DFT results

* amorphous InGaZnO4 quenched at 270 K/ps, O atom (bonded to 2 In, 1 Ga and 1 Zn; 3.90 Å from the defect) at an O vacancy (charge +2; the missing O was bonded to 2 In and 1 Ga; nearest metals Ga at 2.1 Å, In at 2.4 Å, In at 2.8 Å, Ga at 3.5 Å and In at 3.8 Å): r²SCAN (remark: such values missed their lab check; a learned potential made the glass; includes a lasting rearrangement of the glass) quadrupole coupling C_Q of ¹⁷O -3.82 MHz, field-gradient asymmetry η 0.17